Computed values

We ran r2SCAN+rVV10 shifted to the HSE06 gap on (C₄H₄N₂)(C₆H₂O₄Cl₂) [P1̄, triclinic] and found that its calculated energy difference ΔE (absorption onset minus band gap) is 0.24 eV, its direct absorption onset at α = 10 μm⁻¹ is 3.34 eV, its direct optical absorption coefficient α at λ = 589 nm is 0.00 per μm and its maximum theoretical PV efficiency for a 0.5-micrometer-thick absorber (direct absorption only) is 5.0 %.
When K₃La₂HoTe₆ [C2/m, monoclinic] is calculated with r2SCAN+rVV10, the Bader partial charge averaged over K sites is 0.79 e, the Bader partial charge averaged over La sites is 1.76 e, the Bader partial charge averaged over Ho sites is 1.81 e and the Bader partial charge averaged over Te sites is -1.29 e.
We ran r2SCAN on Sr₂Pd₃AuZn₄ [P4̄m2, tetragonal] and found that its shear modulus is 18.0 GPa, its elastic modulus (E) is 50.1 GPa, its Poisson's ratio ν is 0.39, its mass density is 7.88 g cm⁻³, its bulk modulus is 77.7 GPa and its universal elastic anisotropy index is 2.1.
We ran r2SCAN on Y₃MgN [R3̄c, rhombohedral] and found that its CIELAB lightness L* is 72, its colour parameter a* is 1, its yellowness (b*) is -3 and its chroma C* is 3.